Simulation summary

When monoclinic MgCd3S3Se [Cm] is calculated with BEEF-vdW, the electron band mass is 0.15 m_0.
When Hf3ON [R3m] is calculated with hybrid DFT (HSE06), the calculated band gap is 0.00 eV.
When hexagonal RbCsSc2Te4 [P-6m2] is calculated with DFT-LDA, the lowest zone-center optical phonon frequency (negative if imaginary) is 34.60 1/cm.
When monoclinic K4SiCN4 [C2/m] is calculated with DFT (r2SCAN), the cell parameter a is 12.12 Å, the unit cell dimension b is 5.773 Å, the unit cell dimension c is 5.752 Å, the crystal density is 2.097 g/cm^3, the mean nearest-neighbour (NN) spacing is 1.953 Å and the lattice parameter β (conventional cell) is 96.56 degrees.